DFT results

## a-InGaZnO4, O atom (of a hydroxyl; neighbours Zn at 2.01 Å (which has 4 O), Zn at 2.02 Å (5 O), In at 2.17 Å (6 O); H at 1.002 Å; 1.0 Å from the defect) at an O vacancy holding two H (charge +2; as one H on metal and a hydroxyl; the missing O was bonded to 1 In, 1 Ga and 1 Zn; nearest metals Ga at 1.8 Å, In at 2.4 Å, Zn at 2.5 Å, Zn at 3.0 Å and Ga at 3.6 Å)
r²SCAN ΔSCF results
remark: a learned potential made the glass; without the cell's charged background, about 0.2 eV higher per unit of positive charge
ΔBE(O 1s) relative to the O mean in the defect-free film: 0.99 eV

## amorphous SiO2 with 4.1×10¹⁴ OH/cm², reaction Ru(C6H6)(chd) → Ru(C6H6)* + chd (Ru(C6H6)(chd) = (benzene)(1,3-cyclohexadiene)ruthenium) at a full inhibitor layer of (dimethylamino)trimethylsilane (bound by SiMe3(NMe2) + H* → SiC3H9* + C2H7N; 2.8 per nm²), 1.45 nm² cell, gas at 10 Pa
transition-state theory on optB88-vdW//r²SCAN+rVV10 results
remark: not checked against measurements; a higher saddle may lie on the way; a spectator ligand has slipped on or left its metal; from a constrained structure, not a true saddle; one patch of a glass that a learned potential made; the constraint may raise the top; the slab has a lower form; the true top may be higher; with estimated vibrations
log10 of net reaction events per site per second at 150 °C, disregarding competing reactions: -44.0
log10 of net reaction events per site per second at 250 °C, disregarding competing reactions: -35.8
log10 of net reaction events per site per second at 350 °C, disregarding competing reactions: -30.3